Simulation summary

At the SevenNet-0 (machine-learned potential) level, a (100)-oriented surface of CuNa$_2$CsS$_2$ [I4/mmm] (4.9 Å thin film) shows a surface formation energy of 0.22 J m⁻².
At the PET-OMAD-S (machine-learned potential) level, a (11$\bar{2}$0)-oriented surface of Y$_2$MgS$_3$ [P$\bar{3}$m1] (7.6 Å thin film) shows a surface formation energy of 1.06 J m⁻².
At the vdW-DF-cx level, the (11-20) surface of In2GaNSb2 [P3m1] (10.3 Å film) (remark: doubtful: it includes the strain energy of another functional's geometry) shows a surface formation energy of 0.27 J m⁻².
At the r2SCAN+rVV10 level, the (110) surface of Ga2SiSe [I-42d] (10.0 Å film) shows a surface formation energy of 0.86 J m⁻².
According to MACE-MPA-0 (machine-learned potential), a (010)-oriented surface of Co$_3$Mo$_2$Si$_4$ [Imm2] (11.6 Å thin film) has a surface formation energy of 2.17 J m⁻².
At the r2SCAN+D3(BJ) level, a (100)-oriented surface of Hg$_3$BeS$_4$ [I$\bar{4}$2m] (5.6 Å thin film) shows a surface formation energy of 0.78 J m⁻².
At the r2SCAN+SOC level, a (110)-oriented surface of Zn$_3$Cu$_2$Ag [P4/mmm] (4.0 Å thin film) shows a surface formation energy of 1.22 J m⁻².
At the HSE06 hybrid DFT level, a (001)-oriented surface of WK$_3$S$_4$ [I$\bar{4}$3m] (19.0 Å thin film) (remark: doubtful: it includes the strain energy of another functional's geometry) shows a surface formation energy of 0.21 J m⁻².
At the HSE06 hybrid DFT level, the (110) surface of Co3CuAl4 [P4/mmm] (4.0 Å film) (remark: doubtful: it includes the strain energy of another functional's geometry) shows a surface formation energy of 2.23 J m⁻².
According to PET-MAD-S 1.6 (machine-learned potential), a (100)-oriented surface of Cd$_5$S$_4$Se [I$\bar{4}$] (13.9 Å thin film) has a surface formation energy of 0.77 J m⁻².
According to DFT (PBEsol), a (010)-oriented surface of Zr$_4$HfCN$_4$ [Imm2] (4.6 Å thin film) has a surface formation energy of 1.74 J m⁻².
According to HISS, a (010)-oriented surface of AgRbH$_2$Br$_4$ [I222] (12.1 Å thin film) (remark: doubtful: it includes the strain energy of another functional's geometry) has a surface formation energy of 0.02 J m⁻².
According to DFT (PBEsol), a (100)-oriented surface of SnPbS$_2$ [Pmmn] (8.2 Å thin film) has a surface formation energy of 0.28 J m⁻².
According to vdW-DF2, a (100)-oriented surface of Rb$_5$Cl$_4$I [C2/m] (13.6 Å thin film) has a surface formation energy of 0.30 J m⁻².
According to DFT (PBEsol), the (11-20) surface of MnHgSe2 [R-3m] (8.4 Å film) has a surface formation energy of 0.55 J m⁻².
According to r2SCAN+D4, the (11-20) surface of CuInS2 [R3m] (3.9 Å film) has a surface formation energy of 0.45 J m⁻².
At the DFT (PBEsol) level, a (100)-oriented surface of GaNiZr$_4$ [I422] (6.7 Å thin film) shows a surface formation energy of 2.02 J m⁻².
At the DFT (PBEsol) level, a (010)-oriented surface of Ag$_5$IrCa$_6$ [Cmmm] (7.6 Å thin film) shows a surface formation energy of 0.66 J m⁻².
According to EAM (force field), a (10$\bar{1}$0)-oriented surface of Ni$_2$Pd [P$\bar{3}$m1] (9.0 Å thin film) has a surface formation energy of 1.67 J m⁻².
At the r2SCAN meta-GGA level, a (010)-oriented surface of MgSe$_2$ [C2/m] (8.9 Å thin film) (remark: doubtful) shows a surface formation energy of 0.51 J m⁻².
At the MACE-MPA-0 (machine-learned potential) level, the (110) surface of Ba5Sr4Mg [P4/mmm] (12.3 Å film) shows a surface formation energy of 0.28 J m⁻².
At the HSE06 hybrid DFT level, a (101)-oriented surface of CoIrGe$_4$ [P4/mmm] (13.3 Å thin film) (remark: doubtful: it includes the strain energy of another functional's geometry) shows a surface formation energy of 0.96 J m⁻².
At the DFT (PBEsol) level, the (100) surface of La2Pt2In [P4/mbm] (7.8 Å film) shows a surface formation energy of 1.33 J m⁻².
According to DFT (PBEsol), a (10$\bar{1}$0)-oriented surface of PtHfGe [P$\bar{6}$2m] (17.4 Å thin film) has a surface formation energy of 2.33 J m⁻².